First-principles data

* the reaction SiF2I* → SiF2* + I* on Co/Si-terminated CoSi(100): harmonic transition-state theory on r²SCAN+rVV10//rev-vdW-DF2 (remark: the same calculation in rev-vdW-DF2 missed its lab check on barriers; the slab's lower magnetic state isn't used) log10 of the forward rate constant in s⁻¹ (200 °C) 10.6, log10 of the forward rate constant in s⁻¹ (300 °C) 11.0, log10 of the forward rate constant in s⁻¹ (400 °C) 11.3, log10 of the backward rate constant in s⁻¹ (300 °C, per site at unit coverages) 11.7
* *SiI3CH3 → *CH3 + *SiI3 on the Si-terminated (112) facet of tetragonal-phase WSi2: harmonic transition-state theory on rev-vdW-DF2 (remark: this method missed its lab check on barriers; only an estimate, as no saddle converged) log10 of the forward rate constant in s⁻¹ (200 °C) -0.1, log10 of the forward rate constant in s⁻¹ (300 °C) 2.4, log10 of the forward rate constant in s⁻¹ (400 °C) 4.1, log10 of the backward rate constant in s⁻¹ (300 °C, per site at unit coverages) -9.4, log10 of the reaction probability per collision from the gas (300 °C) -8.6